First-principles data

At the hybrid DFT (HSE06) level, the point defect Zr_Hf in monoclinic HfO₂ shows a total magnetic moment in charge state 0 of 0 μB and a total magnetic moment in charge state -1 of 1 μB.
According to hybrid DFT (HSE06), the (V_O + N_O) complex in monoclinic ZrO₂ (remark: N_O–v_O(+6) may not be converged) has a total magnetic moment in charge state +6 of 1 μB.